hexagonal La₂O₃ (space group P-3m1), Co on the La site, charge +1, spin 5/2, about C3v symmetry, nucleus: La with 7 O at 2.34 to 2.82 Å, 5.34 Å from the atom with the most spin; DD-PBE0 on HSE06 geometries (remark: hardly checked against measurements for such a metal; the isotropic part lacks core polarization); isotropic HFCC for lanthanum-139: -0.50 MHz; lanthanum-139 axial hyperfine parameter b (with A∥ = a + 2b): 0.14 MHz
ordered Hf₀.₅Zr₀.₅O₂ (space group Pc), La on the Zr site adjacent to Y on the Zr site, polar orthorhombic phase, Hf and Zr in alternate (001) planes, charge -1, spin 1/2, about C1 symmetry, nucleus: La with 8 O at 2.29 to 2.94 Å, part of the defect, 2.29 Å from the atom with the most spin; PBEsol on HSE06 geometries (remark: this charge is never the stable one; the isotropic part lacks core polarization); isotropic HFCC for lanthanum-139: 80.2 MHz; lanthanum-139 axial hyperfine parameter b (with A∥ = a + 2b): 57.7 MHz